We ran HSE06 hybrid DFT on BaAlAgGe2 in I-4m2 (on the lattice of BaMgAgGe2) and found that its theoretical Eg is 0.00 eV.
When ordered MgS0.5Te0.5 in P3m1 (-3% [0001] uniaxial strain) is calculated with WC, the theoretical Eg is 1.62 eV.